Calculated properties

1. silicon(IV) oxide (SiO2) (C2221, No. 20): HSE06 calculated band gap 7.51 eV [lab value: SiO2 (quartz, P3121): band gap 9.0 eV (approximate)]
2. hexagonal boron nitride, -1% uniaxial deformation along [1-100]: GW (G0W0@PBE) calculated band gap 5.12 eV [lab value: unstrained BN (h-BN, P63/mmc): band gap 5.9 eV (approximate)]
3. 4H-carborundum: GW (G0W0@PBEsol) calculated band gap 3.15 eV [lab value: band gap 3.2 eV (4H, 300 K)]
4. Zn2Mn3Cr3C2 (P4mm, No. 99): revPBE calculated band gap 0.00 eV